Crystal, Space group, experiment, Theory, Result
Ti3N3IBr2, Pmmn, -, r2SCAN+rVV10, density ρ 4.52 g cm⁻³; E_compound − E_competing phases -2 meV/atom; cohesive energy (E_coh) 5.29 eV per atom
K2CuAuCl6, C2/m, -, r2SCAN+rVV10, density ρ 3.68 g cm⁻³; E_compound − E_competing phases 14 meV/atom; cohesive energy (E_coh) 3.08 eV per atom
Li3MnBi2, I-42d, -, r2SCAN+rVV10, density ρ 5.75 g cm⁻³; E_compound − E_competing phases 85 meV/atom; cohesive energy (E_coh) 2.60 eV per atom; total DOS at the Fermi energy 0.23 per eV per atom
CaMnF4, I4/mcm, -, r2SCAN+U, density ρ 3.73 g cm⁻³; E_compound − E_competing phases 24 meV/atom
NaAuSn, Pnma, -, r2SCAN, density ρ 8.06 g cm⁻³; E_compound − E_competing phases -35 meV/atom; cohesive energy (E_coh) 2.96 eV per atom; total DOS at the Fermi energy 0.23 per eV per atom
DyMgPd2, Fm-3m, -, r2SCAN, density ρ 8.83 g cm⁻³; E_compound − E_competing phases 29 meV/atom; total DOS at the Fermi energy 0.48 per eV per atom
VO, C2/m, "VO (cubic, Fm-3m): cohesive energy = 6.1555 eV per atom (0 K); VO (rock-salt, Fm-3m): density = 5.758 g/cm³ (287 K)", r2SCAN, density ρ 5.71 g cm⁻³; cohesive energy (E_coh) 5.97 eV per atom
Cs2Ca8Pb3Bi2, I4/mmm, -, PBE, density ρ 4.42 g cm⁻³; E_compound − E_competing phases 27 meV/atom; cohesive energy (E_coh) 2.65 eV per atom
VCrNi2Si2, P2_1/m, -, r2SCAN, density ρ 6.28 g cm⁻³; E_compound − E_competing phases -9 meV/atom; cohesive energy (E_coh) 4.99 eV per atom; total DOS at the Fermi energy 0.40 per eV per atom
Cs3LaF6, Fm-3m, -, PBE, density ρ 3.88 g cm⁻³; E_compound − E_competing phases 20 meV/atom; cohesive energy (E_coh) 4.57 eV per atom
pyrite-type MgTe2, Pa-3, -, r2SCAN+rVV10, density ρ 5.31 g cm⁻³; E_compound − E_competing phases -29 meV/atom; cohesive energy (E_coh) 2.99 eV per atom
SrAgO2, P4/mmm, -, r2SCANh, density ρ 6.41 g cm⁻³